When Mo3WTe8 (Imm2) (+1.5% biaxial strain parallel to (010)) is calculated with r2SCAN+rVV10, the lattice parameter a is 3.595 Å, the b-axis length is 28.15 Å, the unit cell dimension c is 6.227 Å, the density is 7.866 g/cc, the average nearest-neighbour interatomic distance is 2.731 Å and the min. Mo–1NN distance is 2.731 Å. When Zn2Mg2SeTe3 (P-4m2) is calculated with vdW-DF, the cell volume per atom is 32.2 Å³ per atom. When BiIn4 (P-3m1) is calculated with GGA-PBEsol, the cell volume per atom is 26.9 Å³ per atom. When Sn2TiO6 (P-31m) is calculated with rigid-ion Morse (force field) (remark: without LO-TO splitting), the ω_max(Γ) is 796 cm-1. When IrAuS2 (R-3m) (uniaxially strained by +1% along [0001]) is calculated with r²SCAN, the cell volume per atom is 19.3 Å³ per atom. When YCaC4 (Cmmm) (uniaxially strained by +3% along [001]) is calculated with HSE06 (remark: without LO-TO splitting), the ω_max(Γ) is 1870 cm-1. We ran GGA-PBEsol on Pt3PdHf2 (P4mm) and found that its elastic constant C33 is 318.3 GPa, its elastic constant C44 is 73.73 GPa, its isotropically averaged Drude plasma energy is 4.501 eV, its ab-plane unscreened plasma frequency is 4.942 eV, its c-axis Drude plasma frequency is 3.455 eV and its (ρλ)_avg over directions is 12.50 10⁻¹⁶ Ω m². When Ga3In4P2As5 (R3m) is calculated with GGA-PBEsol, the cell volume per atom is 25.0 Å³ per atom.